Computed values

wurtzite gallium nitride, antisite N on the Ga sublattice, charge +1, spin 1/2, about C3v symmetry, nucleus: Ga with 4 N at 1.93 to 1.94 Å, 4.9 Å from the atom with the most spin; HSE06; CQ(⁶⁹Ga) 5.54 MHz; EFG asymmetry parameter η 0.00; local spin population from Voronoi analysis 0.001 electrons; p-projected spin magnetization within the atom's PAW sphere 0.001 electrons
amorphous In-Ga-Zn oxide (In:Ga:Zn = 1:3:6), In atom (neighbours O at 2.11, 2.13, 2.14, 2.15 and 2.24 Å; nearest metal Zn at 3.23 Å; 5.23 Å from the defect) at an O vacancy (charge +1; the missing O was bonded to 2 Ga and 2 Zn; nearest metals Ga at 1.9 Å, Zn at 2.4 Å, Zn at 2.4 Å, Ga at 2.7 Å and Ga at 3.5 Å); LAK on r2SCAN geometries (remark: not checked against measurements; a learned potential made the glass; the isotropic part lacks core polarization; this form is never the stable one in HSE06); A_iso(¹¹⁵In) 17.6 MHz; principal ¹¹⁵In hyperfine coupling constant of least magnitude 16.8 MHz; ¹¹⁵In hyperfine coupling tensor principal component (intermediate in magnitude) 17.0 MHz; largest-magnitude eigenvalue of the In-115 hyperfine matrix 19.1 MHz
Hf3As2 [Pnma, #62], r2SCAN-optimized geometry with lattice parameters b < c < a; HSE06; average Fermi velocity 4.20 ×10⁵ m/s
free pair of neutral potassium and rhenium atoms, lowest-energy electronic solution found, vs. two non-interacting atoms; scalar-relativistic MP2 (remark: not checked against measurements); interatomic potential at 0.45 Å 2644.1 eV; interatomic potential at 0.5 Å 1898.4 eV; interatomic potential at 0.6 Å 1049.0 eV; interatomic potential at 0.7 Å 615.6 eV; interatomic potential at 0.8 Å 369.0 eV; interatomic potential at 0.9 Å 226.0 eV
the reaction CCHCH(O)CHC* → CCHCHO* + CHC* on Ir(111); harmonic transition-state theory on r2SCAN+rVV10//rev-vdW-DF2 (remark: the same calculation in rev-vdW-DF2 missed its lab check on barriers); log10(kf/s⁻¹) at 200 °C 4.9; log10(kf/s⁻¹) at 300 °C 6.5; log10(kf/s⁻¹) at 400 °C 7.6; log10 kb (s⁻¹ per site, unit coverages) at 300 °C 4.6
SiH3(NiPr2) on hydroxylated anatase TiO2(001) with 4.7 terminal OH per nm², molecular adsorption, coverage 0.78 nm⁻²; r2SCAN+rVV10 (remark: the real surface's reconstruction is left out); deformation energy of the surface 0.27 eV; molecular deformation energy on adsorption 0.12 eV; interaction energy between the deformed adsorbate and the deformed surface -1.28 eV; adsorption energy contribution from nonlocal vdW correlation -0.42 eV
dissociative ionization of gaseous WF5Cl into WF5 + Cl⁺ + 2 e⁻ by electron impact; CCSD(T)//ωB97X-D3(BJ) (remark: not checked against measurements; some of this molecule's thresholds have a large triples correction); thermochemical threshold at 0 K 16.11 eV
a 2-atom Ir cluster on Ta(110), unreacted with the surface; PBEsol (remark: the same calculation in r2SCAN+rVV10 missed its lab check); energy of the heaped or upright form less the flat-lying form 5.36 eV
cobalt disilicide [Fm-3m, #225], unsupported Ø 1.63 nm nanowire with [110] axial orientation, made, wire stoichiometry Co21Si42, 63 atoms in the 1D unit cell; PBEsol on rescaled r2SCAN geometries; Fermi-level DOS per atom 0.414 states/(eV atom)
CHOH adsorbed on Mo(110) precovered with 7.1 F per nm², 1.12 nm² cell; optB88-vdW//rev-vdW-DF2 (remark: the same calculation in rev-vdW-DF2 missed its lab check on clean surfaces; the layer rearranges into a higher form than its reference, and a lower one may exist; an adsorbed state may be short-lived); adsorption energy penalty vs. the clean surface (positive = weaker binding) 0.39 eV
substitutional In at a top-layer Si site of the Si-terminated PtSi(011) surface, shortest axis b, longest axis c; rev-vdW-DF2; In height above the topmost atoms of the clean surface 0.65 Å; Δr(In) relative to the lattice site 0.65 Å; nearest In–Pt separation 2.85 Å; nearest In–Si separation 3.16 Å; Bader charge on In 0.52 e; maximum host-atom displacement 0.09 Å
a free-standing (001) film of 6 cation layers cut from tetragonal (P42/nmc) HfO2, indexed on a 3.6 × 3.6 × 5.2 Å cell, with 3 H2O taken up on each face per 25 Å² cell; PBEsol on r2SCAN+rVV10 geometries (remark: not checked against measurements; the film left that phase as it relaxed, and what it became depends on the search); surface excess energy per unit area relative to the parent crystal and gaseous H2O at 0 K, averaged over both sides -0.846 J/m2; E_form from bulk monoclinic P21/c and free molecular H2O at 0 K -88.9 meV per cation
polar o-Hf0.5Zr0.5O2 with 9.38% of the cations replaced by Ti, stress-free cell, one SQS of composition Zr15Hf14Ti3O64, uniform +P to -P reversal, polar ↔ spacer layers; r2SCAN (remark: not checked against measurements); energy offset of the reversed-polarization state from the starting state, without dopant migration 0.7 meV per formula unit; c-axis spontaneous polarization, half the polarization change on switching 46.1 μC/cm2
Si0.25Ge0.75(001)(2×1) with chemisorbed H on all spectator sites, band of the antisymmetric Si-H stretch of SiH3 bonded to Si (4 modes per cell) at the reacting site after the step Si2H6(g) → SiH3* + SiH3* (at the two atoms of one dimer (bare Si and bare Si)), lateral cell size 2.5 nm²; rev-vdW-DF2 (remark: not checked against measurements; the product may have lower forms); out-of-plane IR intensity per cell 13 km/mol
HfO2 in the polar orthorhombic Pca2_1 structure with La replacing 12.5% and Ge replacing 6.25% of the cations, charge-balanced by vacancies on 3.12% of the O sites, mechanically free, single Hf26La4Ge2O62 SQS, monodomain, long axis as 1, polarization as 3, sign of P taken from the fluorite reference; HSE06 (remark: not checked against measurements; the polar phase is strongly distorted); effective d33,f of a film clamped by its substrate, along c -5.35 pm/V
polar orthorhombic ZrO2 (space group Pca2₁), (011) film, biaxial in-plane strain of +2%; r2SCAN (remark: not checked against measurements); mean static relative permittivity at constant strain 28.4; static relative permittivity εr along the film normal at constant strain 30.0; average high-frequency dielectric constant ε∞ 5.02; εa at fixed strain (static, long axis) 22.8; static dielectric tensor component ε22 at constant strain 30.7; static dielectric constant parallel to the polarization axis c at constant strain 31.6